Simulation summary

* orthorhombic BeMgBaTe₃ in Cmcm, orthorhombic: DFT (r2SCAN) crystal density 5.12 g/cm^3, E_coh 3.53 eV atom⁻¹
* tetragonal PtPd₄Hf₉ in P4/mmm, tetragonal: DFT (r2SCAN) magnetic moment 0.00 Bohr magnetons per atom
* orthorhombic SnScS₂Br in Pnma, orthorhombic: the study of doping limits (r²SCAN+rVV10, against HSE06's band edges) n-type pinning energy below the CBM 0.83 eV, p-type Fermi-level pinning energy above the valence-band maximum 0.31 eV, minimum of the electron and hole doping limits 0.31 eV
* trigonal Bi₂PbCaTe₅ in P3m1, trigonal: DFT (r2SCAN) formation enthalpy -0.51 eV atom⁻¹
* rhombohedral In₂NaCsO₄ in R3̄m, rhombohedral: r²SCANh formation enthalpy -1.73 eV atom⁻¹
* rhombohedral Pb₄Ca₃S₇ in R3, rhombohedral: r²SCAN+rVV10 V/N 24.9 Å^3/atom
* La2Bi4Sn6O21 in I-42d: DFT (r2SCAN) crystal density 7.81 g/cm^3, ΔE vs. competing phases 4 meV per atom, E_coh 4.94 eV atom⁻¹
* triclinic AlInSi₂Se₄S₂ in P1, triclinic: r²SCAN+rVV10 magnetic moment 0.00 Bohr magnetons per atom